First-principles data

When the Ga-Ga pair (Ga<sub>Si</sub>–Ga<sub>Si</sub>) in silicon-I (net spin 1 μB at charge -1 and 0 μB at charge -2) is calculated with HISS (remark: the pair isn't bound at some charges; such barriers missed their lab check, and real ones can be far lower), the classical barrier for electron capture at charge state -1 (configuration-coordinate diagram) is 0.00 eV, the Marcus barrier for electron capture in charge state -1 is 0.00 eV and the Marcus activation energy for hole capture by the defect in charge state -2 is 0.70 eV. When the reaction Si-O + NH3 → Si-NH2 + H-O of one molecule with one Si-O bond in amorphous TiSi2O6 (at one 1.6 Å bond picked as typical, with the attacked Si bonded to 4 O, and the leaving O to 1 Si and 2 Ti at angles of 100° and 151° to the bond, in the product) is calculated with r2SCAN+rVV10 (remark: a learned potential made the glass; other bonds change too; the attacked bond doesn't fully break), the atoms-in-molecules (AIM) charge on the Si undergoing attack is 3.22 e, the atoms-in-molecules (AIM) net charge of the leaving oxygen is -1.40 e, the Bader charge of the nitrogen from the molecule is -1.57 e and the Bader charge on the transferred H atom is 0.63 e. We ran r2SCAN+rVV10 on an isolated Si adatom on V(110) (remark: this method missed its lab check on barriers; the slab's magnetism may be an artefact) and found that its adatom migration barrier for hopping in the most favourable direction is 0.370 eV. When a surface O atom (bonded to 2 Hf, and to Hf of the adsorbate; 0.5 Å below the adsorbate-free surface's top heavy atom; one of 3 alike) beside the adsorbed product of the step O-H* + O-HfCl3* → (O)2HfCl2* + HCl (earlier: HfCl4 binds at O-H and loses Cl as HCl) on hydroxylated monoclinic HfO<sub>2</sub>(001) surface (7.6 bridging OH/nm²) (coverage 0.95 per nm²) is calculated with r2SCAN on r2SCAN+rVV10 geometries (remark: the product may have lower forms), the Bader atomic charge q(O) in the electronic ground state is -1.30 e, the atoms-in-molecules (AIM) charge on O with the core vacancy present and its charge counted is -0.79 e and the peak-to-peak variation of the initial-state oxygen 1s shift among like atoms is 0.51 eV. We ran PBEsol ΔSCF on r2SCAN geometries on the Te-Ga pair (Te<sub>Sb</sub>–Ga<sub>Sb</sub>) in gallium antimonide-I (charge -1, atom: Sb with 4 Ga at 2.64 to 2.69 Å, 4.3 Å from the defect) (remark: such values missed their lab check, which had only other elements; one k-point can split like atoms by about 0.3 eV) and found that its E<sub>B</sub>(Sb 3d) − E<sub>B</sub>(Sb 3d, perfect crystal) is -0.28 eV. We ran rev-vdW-DF2 + harmonic transition-state theory on outdiffusion of atomic oxygen at the silicon/titanium-terminated Ti<sub>5</sub>Si<sub>3</sub>(0001) surface (the most weakly bound atom of an adsorbed layer of 10.4 O atoms/nm² (5 per cell), with the others left on the surface, from its most stable site up to 2.15 Å deep to that on the surface) (remark: not checked against measurements; the saddle leads to a state with another adatom moved) and found that its base-10 logarithm of the rate constant in s⁻¹ at 200 °C is -15.3, its base-10 logarithm of the rate constant in s⁻¹ at 300 °C is -10.4 and its base-10 logarithm of the rate constant in s⁻¹ at 400 °C is -6.9. We ran r2SCAN + T-matrix and Boltzmann transport on interstitial Mg in rutile SnO2 (P42/mnm) (charge +2, no free-carrier scattering, 1e20 defects/cm³) (remark: this method missed its lab check on dopants that give free carriers; the defect's scattering is probably a little low) and found that its average phonon-defect relaxation rate 1/τ at 1.5 THz, force-constant change only is 2.3 ns⁻¹, its average phonon-defect relaxation rate 1/τ at 2 THz, force-constant change only is 8.7 ns⁻¹, its average phonon-defect relaxation rate 1/τ at 3 THz, force-constant change only is 68 ns⁻¹, its average phonon-defect relaxation rate 1/τ at 4 THz, force-constant change only is 84 ns⁻¹, its average phonon-defect relaxation rate 1/τ at 6 THz, force-constant change only is 110 ns⁻¹ and its average phonon-defect relaxation rate 1/τ at 8 THz, force-constant change only is 130 ns⁻¹. When an O atom (bonded to 4 Zn; to 3 Zn without the defect; 3.98 Å from the defect) at interstitial H (charge -1; as a hydroxyl; nearest metals Zn at 2.6 Å, In at 2.6 Å, In at 2.9 Å, In at 2.9 Å and In at 3.0 Å) in amorphous In-Ga-Zn oxide (In:Ga:Zn = 2:1:2) is calculated with r2SCAN (remark: such values missed their lab check; a learned potential made the glass; it may ionize in a larger cell; metals trap two of the electrons, and in HSE06 such forms are almost never as stable as charge +1), the oxygen-17 quadrupolar coupling C_Q is 3.44 MHz and the asymmetry parameter η of the electric field gradient tensor is 0.81. We ran TASK on interstitial H near the interface of SiO2 on relaxed Si0.25Ge0.75(001) (2.8 Å into the amorphous SiO2 from interface 2, bonded to 1 Ge at charge +1, bonded to 1 H at charge -1) (remark: one site in one model; the defect moves or rebonds away from this site; its depth differs with its charge; the same calculation in HSE06 missed its lab check) and found that its Hubbard U of the defect level, U_eff, with q = 0 as the middle charge state is 1.04 eV. When outward diffusion of S at the Si-terminated ZrSi2(021) surface (axes c < a < b, 1.6 S atoms/nm², from its most stable site up to 2.58 Å deep to that on the surface) is calculated with RPBE + harmonic transition-state theory on rescaled rev-vdW-DF2 geometries and vibrations (remark: not checked against measurements; metastable, as a structure with a displaced host atom lies over 1 eV lower), the base-10 logarithm of the rate constant in s⁻¹ at 200 °C is 10.0, the base-10 logarithm of the rate constant in s⁻¹ at 300 °C is 10.5 and the base-10 logarithm of the rate constant in s⁻¹ at 400 °C is 10.9. We ran r2SCAN on an H atom (neighbours Ga at 1.54 Å (which has 3 O); nearest O at 2.68 and 2.73 Å; H at 2.07 Å) at an O vacancy holding two H (charge 0; as two H on metals; the missing O was bonded to 1 Ga and 3 Zn; nearest metals Zn at 2.0 Å, Ga at 2.2 Å, Zn at 2.3 Å, Zn at 2.3 Å and Ga at 3.3 Å) in amorphous Ga-Zn mixed oxide with a molar Ga-to-Zn ratio of 1:2 (remark: such values missed their lab check, which had only other elements; a learned potential made the glass) and found that its C_Q (e²qQ/h) of ²H is 0.084 MHz and its asymmetry parameter η of the electric field gradient tensor is 0.04. When the Li-Cu pair (Li<sub>i</sub>–Cu<sub>Zn</sub>) in wurtzite zinc(II) oxide (charge +1, spin 1/2, about C1 symmetry, nucleus: Cu with 4 O at 1.87 to 2.29 Å and 1 Li at 2.41 Å, part of the defect and with the most spin) is calculated with r2SCAN on HSE06 geometries (remark: not checked against measurements), the C<sub>Q</sub>(⁶³Cu) is 73.6 MHz.